{"compound": "rhombohedral Pt2NiAl3", "space_group": "R3m, no. 160", "system": "+0.5% (11-20) biaxial strain", "method": "DFT-PBEsol", "V/N [Å3/atom]": 16.4}
{"compound": "orthorhombic B3PAsSb", "space_group": "Imm2, no. 44", "method": "mBJ", "electron band mass [m₀]": 0.37}